vacant O site near the interface of La-doped HfO₂/SiO₂ on Si(001), 1.8 Å into the amorphous HfO2 from interface 2, the first interface of SiO2 with HfO2, total charge 0, reaction: among the atoms of the O vacancy + H2, a step that breaks La-H, Hf-H and Hf-H and forms La-H, Hf-H and Hf-H by HSE (remark: one path at one site in one model; not checked against measurements) -> E_FS − E_IS 0.00 eV
an As dangling bond (backed by two Ga) near the interface of Al2O3 on As-terminated GaAs(001), 0.7 Å into the GaAs from interface 1, the upper As-terminated (001) face of GaAs against Al2O3, total charge 0, reaction: among the atoms of As• + NH3, a step that breaks As-As, Al-N and N-H and forms As-N, As-H and Al-N by HISS (remark: one path at one site in one model; the dangling bond's spin starts on another atom; not checked against measurements) -> E_FS − E_IS 0.84 eV
Si_2O≡Si dangling bond near the Si(001)/HfO₂ interface, 0.4 Å into the Si from interface 1, the upper (001) face of Si against HfO2, total charge 0, reaction: Si• + HCl → Si-Cl + H by r²SCAN (remark: one path at one site in one model; the released atom ends up bonded, not free; the start was held apart, and is no minimum; the path dips below its end; the products have a lower arrangement; not checked against measurements) -> E_FS − E_IS -0.89 eV
V_O near the SiO₂/Si(001) interface, 5.9 Å into the amorphous SiO2 from interface 1, total charge 0, reaction: Si-Si + a free H atom → Si• + H-Si, or a bridge of H by LC-ωPBE (remark: one path at one site in one model; an end point may not be fully relaxed; may include a change elsewhere in the stack; the path dips below its start; not checked against measurements) -> E_FS − E_IS -0.83 eV
a Ga dangling bond (backed by three N) near the interface of SiO2 on the polar faces of Al0.25Ga0.75N, 0.6 Å into the Al0.25Ga0.75N from interface 1, the metal face, (0001), of Al0.25Ga0.75N against SiO2, total charge 0, reaction: among the atoms of Ga-H + NH3, a step that breaks Ga-H, Ga-O and N-H and forms Al-N, Al-H, Ga-O and H-H by r²SCAN (remark: one path at one site in one model; the H2 is bound to the site; not checked against measurements) -> E_FS − E_IS 1.15 eV
normal Si-N bond near the interface of a nitrided SiO₂ layer on the polar faces of 4H-SiC, 0.3 Å into the amorphous SiO2 from interface 1, the Si face, (0001), of 4H-SiC against nitrided SiO2, total charge 0, reaction: Si-N + HF → Si-F + H-N by r²SCAN (remark: one path at one site in one model; an end point may not be fully relaxed; the path dips below its start; not checked against measurements) -> E_FS − E_IS 0.40 eV
a Si dangling bond (backed by two O and one Si) near the interface of SiO2 on Si0.75Ge0.25(110) strained to Si, 1.4 Å into the amorphous SiO2 from interface 1, total charge 0, reaction: Si-F + H2O → Si-OH + HF by RPBE (remark: one path at one site in one model; an end point may not be fully relaxed; the reactants have a lower arrangement; not checked against measurements) -> E_FS − E_IS -0.44 eV